Calculations on CaGa3Al in I4mm with LDA (remark: doubtful: it includes the strain energy of another functional's geometry) yield a formation enthalpy of -0.36 eV per atom.
Calculations on the copper mercury thallium telluride CuHg2TlTe4 in Cm, no. 8 with PBEsol yield a B0 of 42 GPa.
Calculations on the magnesium nickel oxide MgNiO2 in Pmmm, no. 47 with mBJ yield a max. atomic spin moment ms of 1.723 μB.
Calculations on Mg6ZnAl in Pm-3 with MS-PBEl yield a formation enthalpy of 0.02 eV per atom.
With HSE03, we obtain for intermetallic Cd3Zn2Al in Cmmm, no. 65 a near-Fermi-level density of states (DOS, window half-width ≈ 0.2 eV) of 0.265 states/eV per atom.
With PBEsol, we obtain for Li2ZnCl2Br2 in Cmmm (remark: doubtful) a hole effective mass (harmonic mean over directions) of 0.786 mₑ.
With r²SCAN+D3(BJ)-ATM, we obtain for the lithium calcium aluminum oxide LiCa2AlO4 in I-42m, no. 121 a mean electronic dielectric constant ε∞ of 2.936, a long-wavelength index of refraction (isotropic average) of 1.713 and a ne − no of 0.029.
With r²SCAN, we obtain for intermetallic TaRh2 in Cmcm, no. 63 (biaxially strained by -2.4% in the (010) plane) (remark: without LO-TO splitting) a highest Γ-point phonon frequency of 244 cm⁻¹.
Calculations on CsAlC2S3O3 in P1, no. 1 with mTASK (remark: doubtful) yield an electron effective mass of 3.79 mₑ.
Calculations on the indium aluminum antimonide InAlSb2 in P-4m2, no. 115 (at a pressure of 2 GPa) with r²SCAN yield a volume of 31.0 A^3/atom.
Calculations on CaCrBr5Cl in P1, no. 1 with rVV10 yield a magnetic moment of 0.25 Bohr magnetons per atom.
With r²SCAN, we obtain for lead telluride in P63/mmc, no. 194 (biaxially strained by +2.4% in the (11-20) plane) a cell parameter a of 4.599 Å, a c of 8.119 Å, a D_calc of 7.661 g/cm^3, a mean nearest-neighbour (NN) spacing of 3.312 Å, a shortest center-to-vertex distance in the Pb coordination polyhedron of 3.312 Å and a first-shell Pb bond distance (max.) of 3.330 Å. Measurements on unstrained PbTe (altaite, Fm-3m) find a density of 8.16 g/cm³ (293 K).